Computed values

According to r2SCAN, LaNi4Zn8 in I4/mmm has a magnetic moment of 0.00 μB/atom.